Calculated properties

Y3Cu2Au (space group P4/mmm, tetragonal) by r2SCAN -> colour CIELAB (L*) 69, colour CIELAB (a*) 9, colour CIELAB (b*) 12, colour CIELAB (C*) 15
Mg2AgAu (space group P4/mmm, tetragonal) by r2SCAN -> colour CIELAB (L*) 93, colour CIELAB (a*) 2, colour CIELAB (b*) 3, colour CIELAB (C*) 3
MgZn3Al (space group P21/m) by r2SCAN -> colour CIELAB (L*) 91, colour CIELAB (a*) -1, colour CIELAB (b*) -2, colour CIELAB (C*) 2
Pd2CuAg (space group P4/mmm, tetragonal) by r2SCAN -> colour CIELAB (L*) 81, colour CIELAB (a*) 1, colour CIELAB (b*) 6, colour CIELAB (C*) 7
Ba3Sr2In4 (space group P-3m1) by r2SCAN -> colour CIELAB (L*) 81, colour CIELAB (a*) -2, colour CIELAB (b*) 7, colour CIELAB (C*) 7
In5Ge (space group Cmmm, orthorhombic) by r2SCAN -> colour CIELAB (L*) 95, colour CIELAB (a*) 0.00, colour CIELAB (b*) 0.00, colour CIELAB (C*) 0.00
La2NiZn (space group P2_1/m, monoclinic) by r2SCAN -> colour CIELAB (L*) 79, colour CIELAB (a*) -1, colour CIELAB (b*) 3, colour CIELAB (C*) 4
SrNi2GeP (space group I4mm) by r2SCAN -> colour CIELAB (L*) 76, colour CIELAB (a*) 1, colour CIELAB (b*) 18, colour CIELAB (C*) 18
HfAuAl2 (space group P4/mmm, tetragonal) by r2SCAN -> colour CIELAB (L*) 76, colour CIELAB (a*) 0.00, colour CIELAB (b*) 1, colour CIELAB (C*) 1
ScZrIr (space group Pnma) by r2SCAN -> colour CIELAB (L*) 73, colour CIELAB (a*) 4, colour CIELAB (b*) 1, colour CIELAB (C*) 4
NaCl-type GdP by r2SCAN -> colour CIELAB (L*) 66, colour CIELAB (a*) 2, colour CIELAB (b*) 0.00, colour CIELAB (C*) 2
ScFeC2 (space group P4/nmm, tetragonal) by r2SCAN -> colour CIELAB (L*) 76, colour CIELAB (a*) -2, colour CIELAB (b*) 6, colour CIELAB (C*) 6
La2PdSi3 (space group Imm2, orthorhombic) by r2SCAN -> colour CIELAB (L*) 75, colour CIELAB (a*) -2, colour CIELAB (b*) 3, colour CIELAB (C*) 4
Sr2Ir12Si7 (space group P-6, hexagonal) by r2SCAN -> colour CIELAB (L*) 77, colour CIELAB (a*) 0.00, colour CIELAB (b*) 2, colour CIELAB (C*) 2
HfNbC (space group Pmn2_1, orthorhombic) by r2SCAN -> colour CIELAB (L*) 73, colour CIELAB (a*) 0.00, colour CIELAB (b*) 2, colour CIELAB (C*) 2
La4NiBi2 (space group I4/mmm, tetragonal) by r2SCAN+rVV10 -> colour CIELAB (L*) 71, colour CIELAB (a*) -2, colour CIELAB (b*) 1, colour CIELAB (C*) 2
Ag2GaAl3 (space group P6_3/mmc, hexagonal) by r2SCAN -> colour CIELAB (L*) 93, colour CIELAB (a*) -1, colour CIELAB (b*) 2, colour CIELAB (C*) 2
LaZn7 (space group Immm) by r2SCAN -> colour CIELAB (L*) 83, colour CIELAB (a*) -2, colour CIELAB (b*) 3, colour CIELAB (C*) 4
Au5Si (space group Cm, monoclinic) by r2SCAN -> colour CIELAB (L*) 85, colour CIELAB (a*) -2, colour CIELAB (b*) 7, colour CIELAB (C*) 8
Sc5Rh4Au (space group P4/mmm) by r2SCAN -> colour CIELAB (L*) 72, colour CIELAB (a*) 10, colour CIELAB (b*) 19, colour CIELAB (C*) 21
Pd3Zn3Al (space group R-3m, rhombohedral) by r2SCAN -> colour CIELAB (L*) 89, colour CIELAB (a*) -3, colour CIELAB (b*) 21, colour CIELAB (C*) 21
Ni6SiAs (space group P4/mmm, tetragonal) by r2SCAN -> colour CIELAB (L*) 85, colour CIELAB (a*) -1, colour CIELAB (b*) 8, colour CIELAB (C*) 8
La4RhPt3 (space group Pmm2) by r2SCAN -> colour CIELAB (L*) 75, colour CIELAB (a*) 0.00, colour CIELAB (b*) 1, colour CIELAB (C*) 1
ScMoNi6 (space group Pmm2, orthorhombic) by r2SCAN -> colour CIELAB (L*) 82, colour CIELAB (a*) 1, colour CIELAB (b*) 1, colour CIELAB (C*) 1
LiErSn (space group P6_3mc, hexagonal) by r2SCAN -> colour CIELAB (L*) 76, colour CIELAB (a*) 1, colour CIELAB (b*) 11, colour CIELAB (C*) 11
NiH (space group Fm-3m) by r2SCAN -> colour CIELAB (L*) 77, colour CIELAB (a*) 2, colour CIELAB (b*) 4, colour CIELAB (C*) 5
RaCe2Mn2O7 (space group I4/mmm, tetragonal) by r2SCAN+U -> colour CIELAB (L*) 36, colour CIELAB (a*) 3, colour CIELAB (b*) -3, colour CIELAB (C*) 4
Ag7Al2 (space group P-3m1, trigonal) by r2SCAN -> colour CIELAB (L*) 90, colour CIELAB (a*) 11, colour CIELAB (b*) 32, colour CIELAB (C*) 33
TaMo3 (space group P2_1/m, monoclinic) by r2SCAN -> colour CIELAB (L*) 81, colour CIELAB (a*) 1, colour CIELAB (b*) -1, colour CIELAB (C*) 1
YZr2Pb (space group Cmcm, orthorhombic) by r2SCAN -> colour CIELAB (L*) 77, colour CIELAB (a*) -4, colour CIELAB (b*) 5, colour CIELAB (C*) 6
Au5Ga4 (space group I4/m, tetragonal) by r2SCAN -> colour CIELAB (L*) 85, colour CIELAB (a*) 0.00, colour CIELAB (b*) 1, colour CIELAB (C*) 1
MgAg7Zn5 (space group Imm2, orthorhombic) by r2SCAN -> colour CIELAB (L*) 91, colour CIELAB (a*) 0.00, colour CIELAB (b*) 0.00, colour CIELAB (C*) 0.00